We ran r²SCAN+rVV10 on Mg2ZrSn in P4/mmm (remark: the magnetic order is undecided) and found that its maximum local magnetic moment is 0.18 Bohr magnetons, its μ0M is 0.00 T, its unsigned degree of spin polarisation at EF is 0.00 % and its magnetic energy difference ΔE = E_other − EFM (lowest-energy other order) is 0.0 meV per magnetic atom.
We ran r²SCAN+U on Bi2ZnFe2O8(OH)2 in P2_1/c, No. 14 and found that its maximum local magnetic moment is 3.96 Bohr magnetons, its μ0M is 0.00 T and its magnetic energy difference ΔE = E_other − EFM (lowest-energy other order) is -57 meV per magnetic atom.
When CaCoTi(AsO4)3 in R3c is calculated with r²SCAN+U, the maximum local magnetic moment is 3.04 Bohr magnetons, the μ0M is 0.00 T and the magnetic energy difference ΔE = E_other − EFM (lowest-energy other order) is -35 meV per magnetic atom.
We ran DFT-r2SCAN on BiCo2O6 in P-31m, No. 162 (remark: the magnetic order is undecided) and found that its maximum local magnetic moment is 0.43 Bohr magnetons, its μ0M is 0.17 T, its unsigned degree of spin polarisation at EF is 72 % and its magnetic energy difference ΔE = E_other − EFM (lowest-energy other order) is 4 meV per magnetic atom.
When Hf3Co2In3 in P-62m, No. 189 is calculated with DFT-r2SCAN, the maximum local magnetic moment is 1.21 Bohr magnetons, the μ0M is 0.00 T, the unsigned degree of spin polarisation at EF is 0.00 % and the magnetic energy difference ΔE = E_other − EFM (lowest-energy other order) is -78 meV per magnetic atom.
We ran r²SCAN+U on Ni4B2S6O25 in P-3, No. 147 (remark: the magnetic order is undecided) and found that its maximum local magnetic moment is 1.74 Bohr magnetons, its μ0M is 0.23 T and its magnetic energy difference ΔE = E_other − EFM (lowest-energy other order) is 0.0 meV per magnetic atom.
We ran DFT-HSE06 on Ba6Ga2O in P21/c (remark: the magnetic order is undecided) and found that its maximum local magnetic moment is 0.20 Bohr magnetons and its μ0M is 0.06 T.
When Li3Ni5O10 in P-1, No. 2 is calculated with r²SCAN+U, the maximum local magnetic moment is 0.98 Bohr magnetons, the μ0M is 0.00 T and the magnetic energy difference ΔE = E_other − EFM (lowest-energy other order) is -3 meV per magnetic atom.
When Ni21Ga2B6 in Fm-3m, No. 225 is calculated with DFT-r2SCAN (remark: the magnetic order is undecided), the maximum local magnetic moment is 0.70 Bohr magnetons, the μ0M is 0.08 T, the unsigned degree of spin polarisation at EF is 34 % and the magnetic energy difference ΔE = E_other − EFM (lowest-energy other order) is 16 meV per magnetic atom.
We ran DFT-r2SCAN on TiNb4In in Cmmm, No. 65 (remark: the magnetic order is undecided) and found that its maximum local magnetic moment is 0.31 Bohr magnetons, its μ0M is 0.00 T, its unsigned degree of spin polarisation at EF is 0.00 % and its magnetic energy difference ΔE = E_other − EFM (lowest-energy other order) is -2 meV per magnetic atom.
We ran DFT-r2SCAN on Ca4Zn2N in I4_1/amd, No. 141 and found that its maximum local magnetic moment is 0.09 Bohr magnetons, its μ0M is 0.00 T, its unsigned degree of spin polarisation at EF is 0.00 % and its magnetic energy difference ΔE = E_other − EFM (lowest-energy other order) is -34 meV per magnetic atom.
When Ti5CoSb2 in I4/mcm, No. 140 is calculated with DFT-r2SCAN, the maximum local magnetic moment is 0.88 Bohr magnetons, the μ0M is 0.23 T, the unsigned degree of spin polarisation at EF is 1 % and the magnetic energy difference ΔE = E_other − EFM (lowest-energy other order) is 5 meV per magnetic atom.
We ran DFT-r2SCAN on Rb3Ag2F6 in C2/c, No. 15 (remark: the magnetic order is undecided) and found that its maximum local magnetic moment is 0.56 Bohr magnetons, its μ0M is 0.06 T and its magnetic energy difference ΔE = E_other − EFM (lowest-energy other order) is 0.0 meV per magnetic atom.
When Th6Cd23 in Fm-3m is calculated with DFT-r2SCAN, the maximum local magnetic moment is 0.17 Bohr magnetons, the μ0M is 0.04 T, the unsigned degree of spin polarisation at EF is 12 % and the magnetic energy difference ΔE = E_other − EFM (lowest-energy other order) is 9 meV per magnetic atom.
We ran DFT-r2SCAN on Hf2ZrCo9 in R-3m, No. 166 and found that its maximum local magnetic moment is 1.66 Bohr magnetons, its μ0M is 0.82 T, its unsigned degree of spin polarisation at EF is 51 % and its magnetic energy difference ΔE = E_other − EFM (lowest-energy other order) is 31 meV per magnetic atom.
When Fe3NiH in Pm-3m, No. 221 is calculated with DFT-r2SCAN, the maximum local magnetic moment is 2.51 Bohr magnetons, the μ0M is 2.11 T, the unsigned degree of spin polarisation at EF is 75 % and the magnetic energy difference ΔE = E_other − EFM (lowest-energy other order) is 147 meV per magnetic atom.